{"formula": "Ni4AuIn", "sg": "F-43m", "xc": "DFT-r2SCAN", "imaginary part of the interband dielectric function at 3 eV": 7.9, "imaginary part of the interband dielectric function at 5 eV": 5.0}